LDA run on Hf2CuAl3 in R-3m, Al-site Zn, substitution level 1/12 (remark: doubtful: it includes the strain energy of another functional's geometry) finished: substitutional energy = 0.44 eV
MS2 run on Ga3P2As in P3m1, P-site Si (site 2 of 2), substitution level 1/8 finished: substitutional energy = 1.97 eV
LDA run on GeSiCSn in P3m1, Sn-site Bi, substitution level 1/9 (remark: doubtful: it includes the strain energy of another functional's geometry) finished: substitutional energy = 1.63 eV
LDA run on SrAl2Si2 in P-3m1, Al-site Cd, substitution level 1/12 (remark: doubtful: it includes the strain energy of another functional's geometry) finished: substitutional energy = 0.62 eV
PET-OMat-S (machine-learned potential) run on pyrite-type palladium diselenide, Se-site Br, substitution level 1/16 finished: substitutional energy = 0.39 eV
PBEsol run on Ni6CuAl in P4/mmm, Cu-site Zn, substitution level 1/4 finished: substitutional energy = -0.65 eV
vdW-DF-cx run on MgCuAs in P4/nmm, Cu-site Be, substitution level 1/8 (remark: doubtful: it includes the strain energy of another functional's geometry) finished: substitutional energy = 0.84 eV
PET-OMat-S (machine-learned potential) run on zirconium carbosulfide MAX phase in P6_3/mmc, C-site P, substitution level 1/8 finished: substitutional energy = 0.25 eV